When an O dangling bond (backed by two Al) with Cl in place of the O near the interface of amorphous Al2O3 on monolayer MoS2 (2.0 Å into the amorphous Al2O3 from interface 2) is calculated with r²SCAN+rVV10 (remark: one site in one model; shallow levels aren't counted), the stable charge across the gap of monolayer MoS2 is 0.00 e.